## Hg(OH)F (mercury(II) hydroxide fluoride) in P2₁2₁2₁
Boltzmann equation in r2SCAN results
fractional contribution of intermode tunnelling to κ_ph at T = 300 K from the phonon Boltzmann equation in r2SCAN: 12.05 %
κ_ph anisotropy ratio (max/min, 300 K, r2SCAN-BTE): 4.07
lattice contribution to the thermal conductivity along the least conducting axis at 300 K, calculated by solving the BTE with the r²SCAN functional: 0.99 W/m·K
r2SCAN BTE mode-averaged phonon linewidth normalized by frequency at 300 K: 5.36 %
BTE-calculated mean phonon thermal conductivity κ_ph at 300 K using the r²SCAN functional: 2.24 W/m·K

## Cu3TaTe4 in P-43m
Boltzmann equation in r2SCAN results
fractional contribution of intermode tunnelling to κ_ph at T = 300 K from the phonon Boltzmann equation in r2SCAN: 0.99 %
κ_ph anisotropy ratio (max/min, 300 K, r2SCAN-BTE): 1.00
lattice contribution to the thermal conductivity along the least conducting axis at 300 K, calculated by solving the BTE with the r²SCAN functional: 4.37 W/m·K
r2SCAN BTE mode-averaged phonon linewidth normalized by frequency at 300 K: 1.27 %
directionally averaged lattice contribution to the thermal conductivity at 300 K (DFT, r2SCAN): 4.4 W/m·K

## Cd₂OTe in I4̄2d
Boltzmann equation in r2SCAN results
fractional contribution of intermode tunnelling to κ_ph at T = 300 K from the phonon Boltzmann equation in r2SCAN: 4.00 %
r2SCAN BTE mode-averaged phonon linewidth normalized by frequency at 300 K: 2.00 %

## RaGeO3 in R-3m
Boltzmann equation in r2SCAN results
fractional contribution of intermode tunnelling to κ_ph at T = 300 K from the phonon Boltzmann equation in r2SCAN: 8.22 %
κ_ph anisotropy (most conductive over least conductive direction) at T = 300 K in r2SCAN: 1.17
lowest directional κ_L at 300 K (r2SCAN): 4.08 W/m·K
mode-averaged phonon linewidth normalized by frequency at 300 K with the r2SCAN meta-GGA: 3.1 %
BTE-calculated mean phonon thermal conductivity κ_ph at 300 K using the r²SCAN functional: 4.31 W/m·K